Simulation summary

With r2SCAN, we obtain for Ca3Mg2Zn (space group P4/mmm) a nearest-neighbour bond length d(Ca–Zn) of 3.19 Å and a nearest-neighbour bond length d(Ca–Mg) of 3.43 Å. With r2SCAN, we obtain for La5Ge2Sb (space group I4/mcm) a magnitude of the La spin magnetic moment with spin-orbit coupling of 0.27 μ_B and a total m$_s$ (with SOC) of 3.66 μB per formula unit.